We ran PBEsol on diopside (calcium magnesium metasilicate) (biaxial ε∥ = -2%, (001) plane) (remark: doubtful) and found that its orientationally averaged effective hole mass (harmonic average) is 3.178 m₀.
When HgZnSeTe (#160) is calculated with r2SCAN+rVV10 (remark: doubtful: the gap is so narrow that the bands may be crossed or inverted), the calculated band gap is 0.11 eV.